DFT results

## hydroxylated (101) face of α-cristobalite SiO2 with 4.9 OH nm⁻² present as single silanols, loss peak (mostly the O-H stretch of OH bonded to Al; the lower in wavenumber of 2 such) in the infrared difference spectrum (after less before, reacting groups only, field normal to the surface, 20 cm-1 line width) of the step Al-O-H* + HfCl4 → Al-O-HfCl3* + HCl (earlier: AlMe3 monomer binds at O-H and loses Me as CH4, then H2O replaces the grafted group's Me with OH, releasing CH4 (twice)), 1.6 nm² surface cell
r²SCAN+rVV10 results
remark: such values missed their lab check in r2SCAN+rVV10; the product may have lower forms
harmonic wavenumber: 3874 cm^-1